DFT results

When conduction electrons in LiCdBO3 (lithium cadmium borate) (P-1, #2) is calculated with HSE06 + SOC, the S at carrier concentration 1e+18 cm⁻³ and T = 600 K is -490 uV/K, the S at carrier concentration 1e+19 cm⁻³ and T = 600 K is -295 uV/K and the S at carrier concentration 1e+20 cm⁻³ and T = 600 K is -122 uV/K.
We ran HSE06 + SOC on conduction electrons in ZnCl2 (zinc dichloride) (P42/nmc, #137) and found that its S at carrier concentration 1e+18 cm⁻³ and T = 600 K is -459 uV/K, its S at carrier concentration 1e+19 cm⁻³ and T = 600 K is -265 uV/K and its S at carrier concentration 1e+20 cm⁻³ and T = 600 K is -101 uV/K.
We ran HSE06 hybrid DFT on electrons in Ga7Se10 (R32) and found that its S at carrier concentration 1e+18 cm⁻³ and T = 600 K is -619 uV/K, its S at carrier concentration 1e+19 cm⁻³ and T = 600 K is -424 uV/K, its S at carrier concentration 1e+20 cm⁻³ and T = 600 K is -250 uV/K and its S at carrier concentration 1e+21 cm⁻³ and T = 600 K is -93 uV/K.
When conduction electrons in Na2Mg(SO3)2·2H2O (P-1, #2) is calculated with HSE06 + SOC, the S at carrier concentration 1e+18 cm⁻³ and T = 600 K is -627 uV/K, the S at carrier concentration 1e+19 cm⁻³ and T = 600 K is -429 uV/K, the S at carrier concentration 1e+20 cm⁻³ and T = 600 K is -239 uV/K and the S at carrier concentration 1e+21 cm⁻³ and T = 600 K is -94 uV/K.
We ran r2SCAN + SOC on mobile holes (h⁺) in Cu2AlBS4 (I-4, #82) and found that its S at carrier concentration 1e+18 cm⁻³ and T = 600 K is 760 uV/K, its S at carrier concentration 1e+19 cm⁻³ and T = 600 K is 562 uV/K, its S at carrier concentration 1e+20 cm⁻³ and T = 600 K is 367 uV/K and its S at carrier concentration 1e+21 cm⁻³ and T = 600 K is 188 uV/K.
When mobile holes (h⁺) in Ta2Ni3S8 (Pbam, #55) is calculated with r2SCAN + SOC (remark: The undoped crystal's own electrons and holes change the coefficient by 10 μV/K or more up to 10¹⁹ per cm³ at 600 K and up to 10²⁰ at 900 K, and the second set's often at heavier doping and lower temperature too. Those values, of which some even have their sign reversed, hang on the gap, and on giving electrons and holes the same relaxation time. r2SCAN usually makes a gap too narrow. HSE06 gives these bands a gap of 1.08 eV), the S at carrier concentration 1e+18 cm⁻³ and T = 600 K is 89 uV/K, the S at carrier concentration 1e+19 cm⁻³ and T = 600 K is 528 uV/K, the S at carrier concentration 1e+20 cm⁻³ and T = 600 K is 346 uV/K and the S at carrier concentration 1e+21 cm⁻³ and T = 600 K is 158 uV/K.
When holes in TiGeTe6 (C2/m) is calculated with HSE06 + SOC, the S at carrier concentration 1e+18 cm⁻³ and T = 600 K is 302 uV/K, the S at carrier concentration 1e+19 cm⁻³ and T = 600 K is 379 uV/K, the S at carrier concentration 1e+20 cm⁻³ and T = 600 K is 192 uV/K and the S at carrier concentration 1e+21 cm⁻³ and T = 600 K is 18 uV/K.
We ran HSE06 + SOC on electrons in B-V2O5 (C2/c) and found that its S at carrier concentration 1e+18 cm⁻³ and T = 600 K is -712 uV/K, its S at carrier concentration 1e+19 cm⁻³ and T = 600 K is -514 uV/K, its S at carrier concentration 1e+20 cm⁻³ and T = 600 K is -317 uV/K and its S at carrier concentration 1e+21 cm⁻³ and T = 600 K is -131 uV/K.
When conduction electrons in DyAsS (Pnma, #62) is calculated with HSE06 hybrid DFT, the S at carrier concentration 1e+18 cm⁻³ and T = 600 K is -73 uV/K, the S at carrier concentration 1e+19 cm⁻³ and T = 600 K is -117 uV/K, the S at carrier concentration 1e+20 cm⁻³ and T = 600 K is -120 uV/K and the S at carrier concentration 1e+21 cm⁻³ and T = 600 K is -44 uV/K.
When mobile holes (h⁺) in Ga2Te5 (digallium pentatelluride) (Cc, #9) is calculated with r2SCAN + SOC (remark: The undoped crystal's own electrons and holes change the coefficient by 10 μV/K or more up to 10¹⁹ per cm³ at 900 K, and the second set's often at heavier doping and lower temperature too. Those values hang on the gap, and on giving electrons and holes the same relaxation time. r2SCAN usually makes a gap too narrow. HSE06 gives these bands a gap of 1.11 eV), the S at carrier concentration 1e+18 cm⁻³ and T = 600 K is 672 uV/K, the S at carrier concentration 1e+19 cm⁻³ and T = 600 K is 478 uV/K, the S at carrier concentration 1e+20 cm⁻³ and T = 600 K is 284 uV/K and the S at carrier concentration 1e+21 cm⁻³ and T = 600 K is 99 uV/K.
We ran HSE06 + SOC on mobile holes (h⁺) in Zn2Sn2As3P (C2, #5) and found that its S at carrier concentration 1e+18 cm⁻³ and T = 600 K is 544 uV/K, its S at carrier concentration 1e+19 cm⁻³ and T = 600 K is 350 uV/K, its S at carrier concentration 1e+20 cm⁻³ and T = 600 K is 181 uV/K and its S at carrier concentration 1e+21 cm⁻³ and T = 600 K is 73 uV/K.
When electrons in Ge4Te3Se (R3m) is calculated with r2SCAN + SOC (remark: The undoped crystal's own electrons and holes change the coefficient by 10 μV/K or more up to 10¹⁸ per cm³ at 300 K, up to 10¹⁹ at 600 K and up to 10²⁰ at 900 K, and the second set's often at heavier doping and lower temperature too. Those values, of which some even have their sign reversed, hang on the gap, and on giving electrons and holes the same relaxation time. r2SCAN usually makes a gap too narrow. HSE06 gives these bands a gap of 0.42 eV), the S at carrier concentration 1e+18 cm⁻³ and T = 600 K is 86 uV/K, the S at carrier concentration 1e+19 cm⁻³ and T = 600 K is -188 uV/K, the S at carrier concentration 1e+20 cm⁻³ and T = 600 K is -126 uV/K and the S at carrier concentration 1e+21 cm⁻³ and T = 600 K is -92 uV/K.
We ran r2SCAN + SOC on mobile holes (h⁺) in BaLa2Se4 (I-42d, #122) and found that its S at carrier concentration 1e+18 cm⁻³ and T = 600 K is 688 uV/K, its S at carrier concentration 1e+19 cm⁻³ and T = 600 K is 490 uV/K, its S at carrier concentration 1e+20 cm⁻³ and T = 600 K is 301 uV/K and its S at carrier concentration 1e+21 cm⁻³ and T = 600 K is 131 uV/K.
When conduction electrons in calcite-type indium orthoborate is calculated with HSE06 + SOC, the S at carrier concentration 1e+18 cm⁻³ and T = 600 K is -484 uV/K, the S at carrier concentration 1e+19 cm⁻³ and T = 600 K is -289 uV/K and the S at carrier concentration 1e+20 cm⁻³ and T = 600 K is -117 uV/K.
When conduction electrons in YbMg2Sb2 (P-3m1, #164) is calculated with HSE06 + SOC, the S at carrier concentration 1e+18 cm⁻³ and T = 600 K is -561 uV/K, the S at carrier concentration 1e+19 cm⁻³ and T = 600 K is -367 uV/K, the S at carrier concentration 1e+20 cm⁻³ and T = 600 K is -183 uV/K and the S at carrier concentration 1e+21 cm⁻³ and T = 600 K is -58 uV/K.
When mobile holes (h⁺) in InGa2F9 (P321, #150) is calculated with r2SCAN + SOC (remark: The holes are so heavy that they may hop rather than move in bands, which the calculation assumes), the S at carrier concentration 1e+18 cm⁻³ and T = 600 K is 846 uV/K, the S at carrier concentration 1e+19 cm⁻³ and T = 600 K is 647 uV/K, the S at carrier concentration 1e+20 cm⁻³ and T = 600 K is 449 uV/K and the S at carrier concentration 1e+21 cm⁻³ and T = 600 K is 253 uV/K.